Computed values

crystal	symmetry	theory	remark	formation energy [eV atom⁻¹]	experimental value
Ti2CoCu	Pm	TPSS	doubtful: it includes the strain energy of another functional's geometry	-0.20	-
CrGaMn2N	P4/mmm	DFT (PBE)	-	-0.30	-
AsNi	Cmc21	SevenNet-l3i5 (machine-learned potential)	doubtful	-0.30	AsNi (hexagonal, P63/mmc): formation enthalpy -72 kJ/mol, or -0.373 eV/atom (298 K)
Ga2Nb3Ti3	Pmm2	PET-MAD-S 1.6 (machine-learned potential)	-	-0.29	-
Zr3HfO8	Amm2	DFT (PBE)	-	-3.42	-
H2KRb	P4/mmm	PBE+SOC	-	-0.30	-
NaYOS	Pmm2	DFT (PBEsol)	-	-2.08	-
Pb2SeTe	P4/mmm	DFT (PBEsol)	-	-0.42	-